amorphous Fe76B17Sc7; r²SCAN (remark: a learned potential made the glass); density: 6.866 g/cm³; mean bond length: 2.533 Å; formation energy: 0.0162 eV/atom